{"compound": "Si(001) covered by MoSi2, with Bi segregation", "method": "r²SCAN with HSE06 band edges", "remark": "this method failed its lab check", "φBn [eV]": 0.47, "φBp [eV]": 0.65}
{"compound": "PdCoO2 on CdS(000-1)", "method": "r²SCAN with HSE06 band edges", "remark": "this method failed a lab check: a barrier's change between two contacts on one III–V crystal; this method failed a lab check: a barrier's change between two nitrides or other such compounds on Si or Ge", "φBn [eV]": -0.10, "φBp [eV]": 2.26}
{"compound": "orthorhombic SrTa2O6(001) covered by cubic NdZn(100)", "method": "r²SCAN+rVV10 with HSE06 band edges", "remark": "this method failed a lab check: a barrier's change between two metals on one substrate; 4f levels left out", "φBn [eV]": 0.19, "φBp [eV]": 4.61}
{"compound": "TaC(100)–monolayer MoTe2 interface", "method": "r²SCAN+rVV10 with HSE06 band edges", "remark": "this method failed a lab check: a barrier's change between two contacts, against spectra", "φBn [eV]": 0.258, "φBp [eV]": 1.118}
{"compound": "ZnTe(110) covered by TiAl", "method": "r²SCAN with HSE06 band edges", "remark": "this method failed a lab check: a barrier's change between two contacts on one III–V crystal; this method failed a lab check: a barrier's change between two nitrides or other such compounds on Si or Ge", "φBn [eV]": 1.10, "φBp [eV]": 0.86}
{"compound": "NiSi2(111)–monolayer GeS interface", "method": "r²SCAN+rVV10 with HSE06 band edges", "remark": "the sheet didn't stay whole; this method failed a lab check: a barrier's change between two contacts, against spectra", "φBn [eV]": 1.281, "φBp [eV]": 1.118}
{"compound": "hexagonal ZnO(11-20) covered by hexagonal WC(11-20)", "method": "r²SCAN+rVV10 with HSE06 band edges", "remark": "this method failed a lab check: a barrier's change between two metals on one substrate", "φBn [eV]": 0.75, "φBp [eV]": 1.78}
{"compound": "InAlP2(001) covered by PdGe", "method": "r²SCAN with HSE06 band edges", "remark": "this method failed a lab check: a barrier's change between two contacts on one III–V crystal; this method failed a lab check: a barrier's change between two nitrides or other such compounds on Si or Ge", "φBn [eV]": 1.39, "φBp [eV]": 0.84}
{"compound": "tetragonal AlGaAs2(100) [zincblende (110)] covered by cubic Co2FeAl(110)", "method": "r²SCAN+rVV10 with HSE06 band edges", "remark": "this method failed a lab check: a barrier's change between two metals on one substrate", "φBn [eV]": 0.80, "φBp [eV]": 0.95}
{"compound": "3C-SiC(001) covered by PdCu", "method": "r²SCAN with HSE06 band edges", "remark": "this method failed its lab check", "φBn [eV]": 0.85, "φBp [eV]": 1.37}
{"compound": "orthorhombic YScO3(110) covered by monoclinic MoO2(010)", "method": "r²SCAN+rVV10 with HSE06 band edges", "remark": "this method failed a lab check: a barrier's change between two metals on one substrate", "φBn [eV]": 3.35, "φBp [eV]": 2.96}
{"compound": "monolayer GaTe on Pt3Sn(111)", "method": "r²SCAN+rVV10 with HSE06 band edges", "remark": "this method failed a lab check: a barrier's change between two contacts, against spectra", "φBn [eV]": 0.767, "φBp [eV]": 1.356}
{"compound": "rhombohedral LiRhO2(10-14) covered by rhombohedral Bi(01-12)", "method": "r²SCAN+rVV10 with HSE06 band edges", "remark": "this method failed a lab check: a barrier's change between two metals on one substrate", "φBn [eV]": 2.04, "φBp [eV]": 1.34}
{"compound": "InAlAs2(001) covered by Ta3B4", "method": "r²SCAN with HSE06 band edges", "remark": "this method failed its lab check", "φBn [eV]": 0.58, "φBp [eV]": 0.78}
{"compound": "Au(001) on Nb2O5(100) (B-type pentoxide structure)", "method": "r²SCAN+rVV10 with HSE06 band edges", "φBn [eV]": 0.36}
{"compound": "cubic Ar(110) covered by orthorhombic CaTi2O4(001)", "method": "r²SCAN+rVV10 with HSE06 band edges", "remark": "this method failed a lab check: a barrier's change between two metals on one substrate", "φBn [eV]": 1.87, "φBp [eV]": 8.55}